Simulation summary

[PBEsol] YGa₃In₂N₆ (space group P3m1): electron effective mass m* = 0.11 m_0
[LDA] Na₂S (space group P6₃/mmc), at 4 GPa: electron effective mass m* = 0.23 m_0
[optB88-vdW] MgSnS2 (space group P4/nmm), at 4 GPa: electron effective mass m* = 0.46 m_0
[PBE] ordered Hf₀.₅Zr₀.₅S₁.₅Se₀.₅ (space group P3m1): electron effective mass m* = 0.50 m_0
[vdW-DF-cx] In4AlP5 (space group R3m), -2% uniaxial strain along [0001]: electron effective mass m* = 0.09 m_0
[revPBE] Zn2SeTe (space group P3m1): electron effective mass m* = 0.09 m_0
[PBEsol] MgNaHI₂ (space group P2/m): electron effective mass m* = 0.48 m_0
[PBE] CaSrZrSnO6 (space group P4/mmm): electron effective mass m* = 0.33 m_0
[PBEsol] TiLa₂SrO₆ (space group R32): electron effective mass m* = 0.97 m_0
[RPBE] cubic AlN (space group F-43m): electron effective mass m* = 0.37 m_0
[LDA] PbSn₇O₈ (space group Cm) (remark: doubtful: it relaxed to a cell whose proportions differ from the given one's by over 8%): electron effective mass m* = 0.30 m_0
[PBEsol] H₂CdSnO₄ (space group Pm): electron effective mass m* = 0.24 m_0
[PBEsol] LuScAl2O6 (space group Imm2): electron effective mass m* = 1.40 m_0
[PBEsol] HfZrO4 (space group Pc), -1.5% biaxial strain in the (001) plane, other dimensions held (remark: doubtful): electron effective mass m* = 1.90 m_0
[vdW-DF] ordered Y₂Mg₀.₅Zn₀.₅Se₄ (space group F-43m), at 1 GPa: electron effective mass m* = 0.25 m_0
[PBEsol] ordered Sc₀.₅In₀.₅N (space group R-3m): electron effective mass m* = 0.69 m_0
[PBE+D3] Sn3SSe5 (space group R3), -1.5% biaxial strain in the (0001) plane: electron effective mass m* = 0.33 m_0
[LAK] WSnK₂O₆ (space group Fm-3m) (remark: doubtful): electron effective mass m* = 1.90 m_0
[PBE+D3(BJ)] ordered MoS₀.₂₅Se₁.₇₅ (space group Cm), -0.8% [010] uniaxial strain (remark: doubtful): electron effective mass m* = 0.52 m_0
[GLLB-SC] GaScO₃ (space group R32), at 8 GPa: electron effective mass m* = 0.47 m_0
[r²SCAN] Cu₂NaBr₃ (space group Cmcm): electron effective mass m* = 0.36 m_0
[LDA] CdLi₆Cl₈ (space group Fm-3m): electron effective mass m* = 0.42 m_0
[PBE] SnCdTl₂Te₄ (space group I-42m), -1.5% [110] uniaxial strain (remark: doubtful): electron effective mass m* = 0.18 m_0
[r²SCAN+D3(BJ)] Sc4C2TeSe (space group R3m): electron effective mass m* = 0.93 m_0